Computed values

Ta4Co2N [Fd-3m], neutral C interstitial, 28-atom cell
functional: GGA-PBE
density of states within about 0.4 eV of the Fermi energy: 0.881 states/eV per atom
spin polarisation near the Fermi level: -4.61 %
net spin magnetisation per cell: 3.758 μ_B
largest on-site spin moment: 0.653 μ_B

Sb2Te3 [R-3m], sheet, 1 monolayer
functional: PBE+D3(BJ)
cleavage energy Ecl: 0.49 J m-2